DFT results

## interface between a-Ho₀.₉Zr₀.₁O₁.₅₅ and 4H-SiC
dielectric-dependent PBE0 results
remark: a learned potential made the glass; 4f levels left out
theoretical band-gap energy of the gate insulator: 5.720 eV

## interface between a-Ga₀.₆Nb₀.₄O₁.₉ and Si
dielectric-dependent PBE0 results
remark: a learned potential made the glass; this method failed its lab check
theoretical band-gap energy of the gate insulator: 5.676 eV

## interface between a-Al₀.₆Si₀.₄O₀.₃₈N₀.₈₈ and GaSb
dielectric-dependent PBE0 results
remark: a learned potential made the glass; this method failed its lab check
theoretical band-gap energy of the gate insulator: 4.969 eV

## interface between a-La₀.₉Si₀.₁O₁.₅₅ and GaAs
dielectric-dependent PBE0 results
remark: a learned potential made the glass; this method failed its lab check
theoretical band-gap energy of the gate insulator: 5.441 eV

## interface between a-Ge₀.₇Si₀.₃O₂ and WSe₂ monolayer
dielectric-dependent PBE0 results
remark: a learned potential made the glass; this method failed its lab check
theoretical band-gap energy of the gate insulator: 7.446 eV

## interface between a-Ta₂O₅ and Ge
dielectric-dependent PBE0 results
remark: a learned potential made the glass; this method failed its lab check
theoretical band-gap energy of the gate insulator: 5.679 eV

## interface between a-Si₀.₆Zn₀.₄O₀.₉₇N₀.₄₂ and GaN
dielectric-dependent PBE0 results
remark: a learned potential made the glass
theoretical band-gap energy of the gate insulator: 5.365 eV

## interface between a-Al₀.₉Si₀.₁O₁.₃₃N₀.₁₅ and GaN
dielectric-dependent PBE0 results
remark: a learned potential made the glass
theoretical band-gap energy of the gate insulator: 6.581 eV